Relaxed structures from a DFT study of the reaction H2O* → OH* + H* on Mo(321) precovered with 1.8 acac per nm²

They can include metastable forms and reference structures, such as a clean host or a free molecule. Learned potentials proposed many of the starting structures, and made any amorphous part.

A slab (C15H21Mo99O6), relaxed in rev-vdW-DF2 with the first 45 atoms held:
141
Lattice="13.6343 0 0 -5.9991 12.2436 0 0 0 27.5" pbc="T T F"
Mo 0 0 6
Mo 2.363 1.36 6
Mo 4.727 2.721 6
Mo 7.09 4.081 6
Mo 9.453 5.442 6
Mo -1.818 6.802 6
Mo 0.545 8.162 6
Mo 2.909 9.523 6
Mo 5.272 10.883 6
Mo 9.271 0.291 6.841
Mo 11.635 1.652 6.841
Mo 0.364 3.012 6.841
Mo 2.727 4.373 6.841
Mo 5.09 5.733 6.841
Mo 7.453 7.093 6.841
Mo -3.818 8.454 6.841
Mo -1.454 9.814 6.841
Mo 0.909 11.175 6.841
Mo 4.908 0.583 7.683
Mo 7.272 1.943 7.683
Mo 9.635 3.304 7.683
Mo -1.636 4.664 7.683
Mo 0.727 6.025 7.683
Mo 3.09 7.385 7.683
Mo 5.454 8.745 7.683
Mo 7.817 10.106 7.683
Mo -3.454 11.466 7.683
Mo 0.545 0.875 8.525
Mo 2.909 2.235 8.525
Mo 5.272 3.595 8.525
Mo 7.635 4.956 8.525
Mo 9.998 6.316 8.525
Mo -1.272 7.677 8.525
Mo 1.091 9.037 8.525
Mo 3.454 10.397 8.525
Mo 5.817 11.758 8.525
Mo 9.817 1.166 9.366
Mo 12.18 2.526 9.366
Mo 0.909 3.887 9.366
Mo 3.272 5.247 9.366
Mo 5.636 6.608 9.366
Mo 7.999 7.968 9.366
Mo -3.272 9.328 9.366
Mo -0.909 10.689 9.366
Mo 1.454 12.049 9.366
Mo 3.094 0.109 10.215
Mo 5.456 1.474 10.214
Mo 7.809 2.833 10.222
Mo 10.183 4.19 10.215
Mo -1.088 5.555 10.214
Mo 1.264 6.914 10.222
Mo 3.639 8.271 10.214
Mo 6.002 9.636 10.214
Mo -5.28 10.995 10.222
Mo 12.385 0.418 11.045
Mo 1.098 1.765 11.029
Mo 5.841 4.5 11.045
Mo 8.188 5.846 11.029
Mo -0.703 8.581 11.045
Mo 1.644 9.927 11.029
Mo 3.476 3.134 11.072
Mo -3.068 7.215 11.072
Mo 4.022 11.296 11.072
Mo 8.001 0.701 11.919
Mo 10.369 2.05 11.855
Mo -0.903 3.424 11.921
Mo 1.456 4.782 11.919
Mo 3.824 6.131 11.855
Mo 6.187 7.506 11.921
Mo 8.546 8.864 11.919
Mo -2.72 10.212 11.855
Mo -0.358 11.587 11.921
Mo 3.611 0.984 12.771
Mo 6.021 2.395 12.778
Mo 8.414 3.681 12.755
Mo 10.701 5.066 12.771
Mo -0.524 6.476 12.778
Mo 1.87 7.762 12.755
Mo 4.157 9.147 12.771
Mo 6.566 10.557 12.778
Mo -4.675 11.844 12.756
Mo 3.978 4.019 13.462
Mo -2.566 8.1 13.462
Mo 4.524 12.181 13.463
Mo 12.892 1.333 13.582
Mo 1.636 2.572 13.554
Mo 6.348 5.414 13.581
Mo 8.727 6.654 13.554
Mo -0.196 9.495 13.581
Mo 2.182 10.735 13.553
Mo 6.087 0.342 14.247
Mo -0.457 4.423 14.247
Mo 6.632 8.504 14.247
Mo 8.607 1.486 14.273
Mo 2.063 5.566 14.273
Mo -4.481 9.648 14.273
Mo 10.917 2.862 14.35
Mo 4.372 6.943 14.351
Mo -2.172 11.024 14.351
C 0.494 2.008 15.591
C 7.583 6.088 15.591
C 1.04 10.169 15.591
C 1.519 3.063 15.744
C 8.608 7.143 15.745
C 2.064 11.225 15.745
O 7.618 0.321 15.764
C -0.979 2.151 15.839
O 1.074 4.403 15.764
C 6.111 6.231 15.838
O 8.164 8.483 15.764
C -0.433 10.312 15.838
O -1.495 3.474 15.905
O 5.595 7.554 15.905
O -0.949 11.634 15.905
H 0.862 1.046 15.967
H 7.952 5.125 15.967
H 1.409 9.207 15.967
H 3.5 3.466 16.512
H -3.047 7.55 16.516
H 4.042 11.634 16.516
H 3.021 1.757 16.584
H 10.112 5.839 16.585
H 3.569 9.922 16.583
C 2.656 2.787 16.699
C 9.745 6.868 16.701
C 3.201 10.951 16.7
H 12.386 0.234 16.804
H 5.845 4.315 16.806
H -0.702 8.393 16.801
C 12.128 1.29 16.969
H 11.033 1.373 17.041
H 4.487 5.449 17.037
C 5.582 5.37 16.968
C -0.961 9.448 16.967
H -2.056 9.531 17.038
H 2.317 2.934 17.742
H 9.403 7.012 17.744
H 2.859 11.094 17.743
H 12.562 1.619 17.93
H 6.013 5.703 17.93
H -0.528 9.777 17.929
